DFT results

Compound; Symmetry; Theory; Inversion energy by G0W0 (negative if inverted) [eV]; Margin of the class by G0W0 [eV]
MoAlB MAB phase; -; G0W0 from HSE06 with spin-orbit coupling; -0.30; 0.30
SrGa2Te4; Cccm; G0W0 from HSE06 with spin-orbit coupling; 2.11; 2.11
rock-salt zirconium(IV) carbide; Fm-3m; G0W0 from HSE06 with spin-orbit coupling; -1.71; 0.15
MgNiGe; Pnma; G0W0 from HSE06 with spin-orbit coupling; -0.36; 0.36